Computed values

[r²SCAN molecular dynamics] amorphous Al₂O₃ with fluorine, reconstructed, one impact of a neutral 25 eV Ar atom, incident along the normal, on a line that passes 0.41 Å from Al 1.6 Å below the top and 1.94 Å from O 0.8 Å below the top, slab at 0 K, at the moment of the greatest force on the projectile (remark: one trajectory, not a mean; a learned potential made the glass): force acting on the projectile = 41.9 eV/Å, instantaneous distance of the projectile from the nearest aluminum atom = 1.54 Å, projectile depth below the topmost host atom (negative if above) = 0.22 Å, Ek(projectile) = 7.70 eV
[r²SCAN molecular dynamics] rearranged form of bare β-Si3N4(0001), one impact of a neutral 25 eV O atom, incident along the normal, on a line that passes 1.78 Å from N 0.8 Å below the top and 0.46 Å from Si 1.9 Å below the top, slab at 0 K, at the moment of the greatest force on the projectile (remark: one trajectory, not a mean): force acting on the projectile = 86.4 eV/Å, instantaneous distance of the projectile from the nearest silicon atom = 1.11 Å, projectile depth below the topmost host atom (negative if above) = 0.91 Å, Ek(projectile) = 4.09 eV